Q: What does optB88-vdW//rev-vdW-DF2 give for the surface reaction CH3C(C)C(C)CH3* + O* ⟶ CH3C(C)C(C)CH2* + OH* on the Ru(0001) slab (remark: not checked against measurements)?
A: The ΔEr (each adsorbed species calculated separately) is 0.71 eV.

Task: estimate the RPBE//r2SCAN+rVV10 result for the etch step *MoF4 + *F → MoF5(g) (the Mo is an adatom, and takes F from the terrace) on Mo(110) bearing 3.6 terrace F per nm² (1.12 nm² slab cell) (remark: not checked against measurements).
Answer: reaction energy excluding product desorption 0.55 eV

Task: estimate the optB88-vdW//rev-vdW-DF2 result for MoF6* dissociation to MoF5* + F* over the hexagonal MoSi2(10-11) surface with Si termination (remark: this method puts whole depositions too far uphill; the surface itself rearranges).
Answer: ΔEr (each adsorbed species calculated separately) -0.80 eV

Task: estimate the r2SCAN+rVV10 result for the reaction Si-CH3 + NH3 → Si-NH2 + CH4 of one molecule with one Si-CH3 bond in a-SiC:H with 42 at.% H (modeled as Si40C44H60) (at one 1.86 Å bond picked for a low product, with the attacked Si bonded to 4 C, and the leaving C to 3 H and 1 Si at angles of 107°, 113° and 114° to the bond) (remark: this method missed its lab check on reaction energies; the glass is a bond-switching model).
Answer: reaction energy E_rxn (w.r.t. the isolated molecule and bare glass, by-product outgassed, negative if downhill) -0.84 eV

Q: What does r2SCAN+rVV10//rev-vdW-DF2 give for the reaction O2* → 2 O* on Ni-terminated δ-Ni2Si(100) (axes b < a < c) (remark: not checked against measurements)?
A: The ΔEr (each adsorbed species calculated separately) is -3.91 eV.

Q: What does rev-vdW-DF2//r2SCAN+rVV10 give for the reaction [C4H8O]H* + Ru(EtCp)2 → [C4H8O]Ru(EtCp)* + EtCpH (Ru(EtCp)2 = bis(ethylcyclopentadienyl)ruthenium) at a full inhibitor layer of butanal (bound by butanal + H* → C4H9O*; 3.0 per nm²) on hydroxylated (-111) surface of monoclinic ZrO2, with 4.5 bridging OH groups per nm² (in-plane cell area 1.33 nm²) (remark: not checked against measurements)?
A: The ΔE_rxn (separated reactants → adsorbed products) is 1.19 eV.

Task: estimate the rev-vdW-DF2 result for the reaction Ir(hfac)* → Ir* + hfac* on Ir(211) (hfac: hexafluoroacetylacetonate) (remark: this method puts whole depositions too far uphill).
Answer: ΔEr (each adsorbed species calculated separately) 0.00 eV

Q: What does r2SCAN+rVV10//rev-vdW-DF2 give for the surface reaction CCHCHCHO* + O* ⟶ CCHCHCO* + OH* on the W(110) slab (remark: not checked against measurements)?
A: The ΔEr (each adsorbed species calculated separately) is 0.57 eV.